Crystal; Symmetry; Theory; Remark; WTiSn2S8–WTiZr2S8 mixing energy (C2/m endmembers as reference) [meV per atom]
SnZrTiWS8; P-1; r2SCAN meta-GGA; doubtful: the cell and its end members may not have kept one structure; -0.973